Calculated properties

| compound | case | functional | remark | result |
|---|---|---|---|---|
| gaseous AuI2 | name: gold diiodide | ωB97M-V//ωB97X-D3(BJ) | not checked against measurements; a ground state's spin is unsure | adiabatic ionization energy 8.61 eV |
| gaseous CuBr | name: copper monobromide | B2GP-PLYP-D3(BJ)//ωB97X-D3(BJ) | not checked against measurements; includes a large, rough spin-orbit shift | adiabatic ionization energy 9.55 eV |
| gaseous GeH3I | name: iodogermane | PBE0-D3(BJ)//ωB97X-D3(BJ) | not checked against measurements | adiabatic ionization energy 9.26 eV; adiabatic electron affinity 0.74 eV |
| gaseous GaI3 | name: gallium triiodide | CCSD(T)//ωB97X-D3(BJ) | not checked against measurements | adiabatic ionization energy 9.34 eV; adiabatic electron affinity 2.10 eV |
| gaseous Cl2O | name: dichlorine monoxide | CCSD(T)//ωB97X-D3(BJ) | - | adiabatic ionization energy 10.86 eV |
| gaseous NbCl4(AsH3) | name: (arsine)tetrachloroniobium | ωB97M-V//ωB97X-D3(BJ) | not checked against measurements | adiabatic ionization energy 7.62 eV |
| gaseous Pt(O2CH) | name: (formato)platinum | r2SCAN-D4//ωB97X-D3(BJ) | not checked against measurements | adiabatic ionization energy 8.49 eV; VEA 1.82 eV; electron affinity (adiabatic, anion rearranged) 2.34 eV; vertical detachment energy of the rearranged anion 2.82 eV |
| gaseous BMe2(NH2) | name: aminodimethylborane | PBE0-D3(BJ)//ωB97X-D3(BJ) | not checked against measurements | adiabatic ionization energy 9.46 eV |
| gaseous Si(iBu)F | name: fluoro(isobutyl)silicon | ωB97M-V//ωB97X-D3(BJ) | not checked against measurements | adiabatic ionization energy 8.21 eV |
| gaseous PdF4 | name: palladium tetrafluoride | ωB97M-V//ωB97X-D3(BJ) | not checked against measurements; a ground state's spin is unsure | adiabatic ionization energy (cation is a weakly bound complex of fragments) 13.06 eV |
| gaseous Al(NMe2) | name: (dimethylamido)aluminium | CCSD(T)//ωB97X-D3(BJ) | not checked against measurements | adiabatic ionization energy 7.91 eV |
| gaseous Mo(CO)2(NO) | name: dicarbonyl(nitrosyl)molybdenum | ωB97M-V//ωB97X-D3(BJ) | not checked against measurements | adiabatic ionization energy 6.55 eV |